Computed values

MnMgS2 (C2/m, no. 12), +0.75% shear, axes [001] and [010] by PET-OMat-S (machine-learned potential) (remark: doubtful: it relaxed to a cell whose proportions differ from the given one's by over 8%) => ΔE vs. the undeformed cell 0.092 meV atom⁻¹, σ_shear 0.222 GPa
TaZr2HfO8 (C222, no. 21) by PBEsol => E_form -3.29 eV/atom
MoSi (P213, no. 198), (110) biaxial strain, ε = -1.2% by PBE => computed band gap Eg 0.00 eV
BeF2 (P6222) by HSE06@PBE => computed smallest direct gap 10.44 eV
Pd4HfCaP4 (C2/m, no. 12), -1% axial strain in the [010] direction by MACE-MPA-0 (machine-learned potential) => ΔE vs. the undeformed cell 0.562 meV atom⁻¹, uniaxial normal stress (compression negative) -1.072 GPa
Al4Cu2Ni3Pt (P3m1, no. 156), (10-10) biaxial strain, ε∥ = +1%, ε⊥ = 0 by PBEsol => density of states within about 0.2 eV of the Fermi energy 0.520 states/eV per atom, ΔE vs. the undeformed cell 2.777 meV atom⁻¹, ⟨σ∥⟩ (tension positive) 3.304 GPa
MoWTaSi6 (Cm, no. 8), +1.5% shear, axes [100] and [010] by LDA => density of states within about 0.2 eV of the Fermi energy 0.244 states/eV per atom, ΔE vs. the undeformed cell 2.024 meV atom⁻¹, σ_shear 3.210 GPa
TiO2 (P3221, no. 154), (0001) biaxial strain, ε = -0.8% by PBE => unit-cell parameter a 5.710 Å, lattice parameter c 6.390 Å, density 2.205 g/cc, average nearest-neighbor distance 1.820 Å, shortest Ti nearest-neighbour distance 1.820 Å, maximum distance from Ti to its first-shell neighbors 1.820 Å; vs expt.: unstrained TiO2 (tetragonal): density 4.26 g/cm³ (colourless tetragonal form)
Pb6C5Ge (P3m1, no. 156) by rev-vdW-DF2 => V/N 21.0 Å³/atom
MoWTaS6, nanosheet, strained +2.4% along both in-plane axes by r²SCAN => lowest q = 0 optical phonon frequency ν_opt (minus sign if imaginary) 91.05 cm^-1
ZrNbCo4Si4 (C2/m, no. 12) by MACE-MPA-0 (machine-learned potential) => bulk modulus K 213 GPa
NiPtSi (Amm2, no. 38) by PBEsol => E_form -0.64 eV/atom